Computed values

Formula	Space group	Case	Functional	Remark	Result	expt.
hexagonal WMo2Se6	P-6m2, No. 187	(0001) biaxial strain, ε = +3%	rMGGAC	-	electron effective mass 0.67 electron masses	-
triclinic C6H12N2PdS4	P-1, No. 2	(100) biaxial strain, ε = -2%	HSE06+D3	-	volume 11.3 Å³ per atom	-
rhombohedral TaS2	R-3m, No. 166	under 2 GPa pressure	r²SCAN+D3(BJ)	-	lattice constant a 3.339 Å; lattice constant c 17.66 Å; density 7.159 g/cm³; mean distance to the nearest neighbour 2.457 Å; shortest distance from Ta to its first shell of neighbours 2.457 Å; longest distance from Ta to its first shell of neighbours 2.457 Å	TaS2 (phase not stated) at ambient pressure: density 6.86 g/cm³
orthorhombic LaGaSbBi	C2221, No. 20	-	PET-MAD-S 1.6 (machine-learned potential)	without LO-TO splitting	highest zone-center phonon 201 cm⁻¹	-
rhombohedral C	R-3m, No. 166	-	r²SCAN+rVV10	-	lattice constant a 2.455 Å; lattice constant c 20.50 Å; density 2.237 g/cm³; mean distance to the nearest neighbour 1.418 Å; shortest distance from C to its first shell of neighbours 1.418 Å; longest distance from C to its first shell of neighbours 1.418 Å	C (phase not stated): density 3.52 g/cm³ (denser of two forms listed)
WGaCl6	F-43m	-	r²SCAN+SOC	-	density of states within about 0.2 eV of the Fermi level 0.892 states/eV per atom	-
orthorhombic BaAuZn	Cmcm, No. 63	-	PET-OMAD-S (machine-learned potential)	-	formation energy -0.50 eV per atom	-
orthorhombic Co3Ni3Ru2	Pmmm, No. 47	-	PET-OMat-S (machine-learned potential)	without LO-TO splitting	highest zone-center phonon 249 cm⁻¹	-